Computed values

| Compound | System | Theory | Remark | net Bader charge of the phosphorus atom under attack [e] | net Bader charge on the departing O [e] | Partial charge (Bader) on the molecule's S [e] | q<sub>Bader</sub>(transferred H) [e] |
|---|---|---|---|---|---|---|---|
| BPSG oxide with atomic ratios B/Si = 3/14 and P/Si = 2/14 (simulation cell Si<sub>28</sub>B<sub>6</sub>P<sub>4</sub>O<sub>75</sub>) | reaction P-O + H2S → P-SH + H-O of one molecule with one P-O bond, at one 1.57 Å bond picked for a low transition state and for a low product, with the attacked P bonded to 4 O, and the leaving O to 1 P and 1 Si at an angle of 151° to the bond, at the transition state | r2SCAN+rVV10 | the glass is a bond-switching model; other bonds change too; the highest of 2 saddles; a higher saddle may lie on the way | 3.34 | -1.52 | -0.34 | 0.69 |